Computed values

With DFT (r2SCAN), we obtain for Pb substituting for Al in Mn2CoAl (F-43m) (1 in 8) (remark: doubtful: the run may have ended in a false, metastable or unconverged electronic or spin state) a substitution energy of 1.99 eV.
Calculations on a P-on-O substitution in cubic gadolinium oxide Gd2O3 (#206) (1 of 24 replaced) with DFT (PBEsol) yield a substitution energy of 6.69 eV.
Calculations on a Cl-on-Te substitution in cubic zirconium telluride Zr7Te (#225) (1 of 4 replaced) with r2SCAN+SOC (remark: doubtful: it includes the strain energy of another functional's geometry) yield a substitution energy of 1.85 eV.
Calculations on a Ta-on-vanadium substitution in tetragonal ordered Hf0.5Ti0.5VGe (#107) (1 of 10 replaced) with r2SCAN+SOC (remark: doubtful: it includes the strain energy of another functional's geometry) yield a substitution energy of 0.18 eV.
With MS1, we obtain for Ge substituting for As (site 2 of 3) in Ga8PAs5Sb2 (Pmm2) (1 in 10) (remark: doubtful: it includes the strain energy of another functional's geometry) a substitution energy of 1.15 eV.
With vdW-DF2, we obtain for Ni substituting for Ir in TiIrCoAl (P4mm) (1 in 8) (remark: doubtful: it includes the strain energy of another functional's geometry) a substitution energy of 0.71 eV.
Calculations on a Ni-on-Li substitution (site 2 of 2) in orthorhombic cesium lithium gallium oxide Cs2Li3GaO4 (#72) (1 of 12 replaced) with DFT (r2SCAN) yield a substitution energy of 3.45 eV.
With DFT (PBEsol), we obtain for W substituting for Ir in VIr3 (Pm-3m) (1 in 24) a substitution energy of 0.65 eV.
Calculations on Co substituting for Cu in La2AuCu2 (P4/mbm) (1 in 12) with DFT (r2SCAN) yield a substitution energy of 0.34 eV.
With PET-OMat-S (machine-learned potential), we obtain for an Er-on-Y substitution in monoclinic yttrium tin fluoride YSnF7 (#4) (1 of 4 replaced) a substitution energy of -0.04 eV.
Calculations on a C-on-N substitution (next to 1 Ga, 2 Ge and 1 Zn) in tetragonal Zn3Ga2Ge3N8 (#81) (1 of 16 replaced) with r2SCAN+rVV10 (remark: doubtful: it includes the strain energy of another functional's geometry) yield a substitution energy of 2.95 eV.
Calculations on a Sn-on-Ga substitution (site 1 of 2) in monoclinic scandium indium gallium nitride ScInGaN3 (#12) (1 of 4 replaced) with hybrid DFT (HSE06) (remark: doubtful: it includes the strain energy of another functional's geometry) yield a substitution energy of 2.31 eV.